formula & space group & system & theory & remark & work function Φ [eV] \\
\hline
Cu1 Rh4 Zr5(110) & P4/mmm, #123 & 7.0 Å film & HISS & - & 3.93 \\
Sb6 Ti6 Zr1(10$\bar{1}$1) & P6/mmm, #191 & 8.6 Å film & vdW-DF2 & - & 4.39 \\
Al1 Ga2(001) & P4/mmm, #123 & 6.1 Å film & LDA & - & 4.71 \\
Zr3RuO & Cmcm & (110) surface, 12.6 Å film & HSE06 & - & 3.28 \\
titanium monosilicide(010) & Cmcm, #63 & 9.3 Å film & LDA & - & 3.77 \\
Cu1 Ni1 Zr2(001) & P2$_1$/m, #11 & 5.9 Å film & PBEsol & - & 3.24 \\
Mo2 Si8 V1 W1(010) & Cmm2, #35 & 7.8 Å film & r²SCAN & - & 4.47 \\
As2 Co1 Rh1 Sr1(100) & I$\bar{4}$m2, #119 & 7.8 Å film & HSE12 & - & 4.14 \\
η-Ti$_3$N$_2$(11$\bar{2}$0) & - & 8.9 Å film & rMS-RPBEl & - & 2.84 \\
Ni1 P1 Zr4(101) & P4/mcc, #124 & 4.1 Å film & HSE06 & - & 3.51 \\
Fe2 V3(110) & P4/mmm, #123 & 8.1 Å film & r²SCAN & doubtful & 4.43 \\
Ti1 W8(110) & I4/mmm, #139 & 20.1 Å film & vdW-DF2 & - & 5.00 \\